DFT results

r2SCAN+rVV10 gives polar orthorhombic (Pca21) ZrO2 with Mg on 3.12% of the cation sites and compensating vacancies on 1.56% of the O sites ((001) film at +3% biaxial strain, one quasi-random Zr31MgO63 cell) (remark: not checked against measurements) a mean static k value at fixed strain of 28.8, a low-frequency dielectric constant along the growth direction at constant strain of 30.6, a mean electronic dielectric constant of 4.95, a low-frequency dielectric constant along [100], the long axis, at constant strain of 22.0, a κ along b (static, fixed strain) of 33.7 and a κ along the polar axis c (static, fixed strain) of 30.6.
DFT-r2SCAN gives tetragonal (P42/nmc) Hf0.5Zr0.5O2 with Sn on 6.25% of the cation sites and uncompensated vacancies on 3.12% of the O sites (stress-free, one quasi-random Hf15Zr15Sn2O62 cell) (remark: the same calculation in r2SCAN+rVV10 missed its lab check; the tetragonal cell is distorted, and is tetragonal only on average) a mean static k value at fixed strain of 41.0, a minimum principal static dielectric constant (clamped, constant strain) of 19.3, an intermediate principal static dielectric constant at constant strain of 51.3 and a maximum principal static dielectric constant, strain-clamped of 52.6.
r2SCAN+rVV10 with PBEsol's Born charges and ε∞ gives SrTiO3 (perovskite, 8 f.u. cell, 7 Hf in place of Ti) (single-domain crystal at 0 K modeled by one zero-stress SQS, strain held fixed, space group P-1, pseudocubic lattice constants a ≤ b ≤ c) (remark: this method missed its lab check; omits the quantum motion that keeps real SrTiO3 non-polar) an average static permittivity ⟨εs⟩ of 42.2, a static dielectric tensor component εaa of 42.2, a total (electronic + ionic) dielectric constant along b of 43.7 and a static dielectric tensor component εcc of 40.7.
DFT (LDA) predicts that a periodic (110) heterostructure of rutile-structured TiO2 and SiO2 (2 and 1 cation planes in turn, stress-free, space group Cmmm, the ideal rutile cell's axes a ≤ b, single domain at 0 K and fixed strain) (remark: the same calculation in r2SCAN+rVV10 missed its lab check; functionals give different space groups; undoped rutile TiO2 comes out much too soft) has an average static permittivity ⟨εs⟩ of 99.3, an ε⊥(ω = 0) normal to the layers of 33.2, a static dielectric tensor component εaa of 46.5, a total (electronic + ionic) dielectric constant along b of 46.5 and a static dielectric tensor component εcc of 205.
r2SCAN+rVV10 predicts that monoclinic (P21/c) ZrO2 with Si on 6.25% of the cation sites (clamped to the polar phase's (001) plane at +2% biaxial strain, in its own lowest orientation, one quasi-random Zr30Si2O64 cell) (remark: not checked against measurements) has a mean static k value at fixed strain of 19.1, a strain-clamped static permittivity along the film normal, with both the long axis and the twofold axis in the plane of the film of 21.1, a mean electronic dielectric constant of 4.76, a minimum principal static dielectric constant (clamped, constant strain) of 16.3, an intermediate principal static dielectric constant at constant strain of 19.6 and a maximum principal static dielectric constant, strain-clamped of 21.3.
DFT-PBEsol predicts that Ge-doped monoclinic ZrO2 (P21/c) with 18.8% of cation sites substituted (σ = 0, single SQS configuration, Zr26Ge6O64) (remark: the monoclinic phase is strongly distorted) has a mean static k value at fixed strain of 20.7, a minimum principal static dielectric constant (clamped, constant strain) of 17.3, an intermediate principal static dielectric constant at constant strain of 20.6 and a maximum principal static dielectric constant, strain-clamped of 24.4.
DFT-PBEsol predicts that Co-doped tetragonal (P42/nmc) Hf0.5Zr0.5O2 with Co on 6.25% of cation sites and compensating vacancies on 3.12% of O sites (σ = 0, single SQS configuration, Hf15Zr15Co2O62) (remark: the same calculation in r2SCAN+rVV10 missed its lab check) has a mean static k value at fixed strain of 43.4, a minimum principal static dielectric constant (clamped, constant strain) of 21.7, an intermediate principal static dielectric constant at constant strain of 41.6 and a maximum principal static dielectric constant, strain-clamped of 66.7.
r2SCAN+rVV10 with PBEsol's Born charges and ε∞ predicts that anatase TiO2 with 1 Mg for Ti and 2 Sb for Ti in 8 formula units (lowest arrangement found, stress-free, space group P2, the ideal anatase cell's axes a ≤ b, single domain at 0 K and fixed strain) (remark: this method missed its lab check) has an average static permittivity ⟨εs⟩ of 25.2, a static dielectric tensor component εaa of 29.6, a total (electronic + ionic) dielectric constant along b of 29.6 and a static dielectric tensor component εcc of 16.4.